Within hybrid DFT (HSE06), InAlO3 (R3m, No. 160) (at p = 12 GPa) is found to have a computed energy gap of 4.31 eV.
Sr2AuP (Fm-3m) was studied in r2SCANh, where its computed energy gap equals 1.15 eV.
MgHfZrAg (P4mm, No. 99) was studied in hybrid DFT (HSE06), where its computed energy gap equals 0.00 eV.
Fr3YF6 (I4/m, No. 87) was studied in HSE12s, where its computed energy gap equals 7.90 eV.
ordered In0.75Al0.25N (Amm2, No. 38) was studied in r2SCAN+D4, where its computed energy gap equals 0.54 eV.
Within HISS, B5P2As2Sb (R3m, No. 160) is found to have a computed energy gap of 1.20 eV.
Within DD-RSH-CAM, RbKAuSb (P21/m, No. 11) is found to have a computed energy gap of 1.82 eV.
Within HSEsol, Sn3GeSi6 (R3m) is found to have a computed energy gap of 0.39 eV.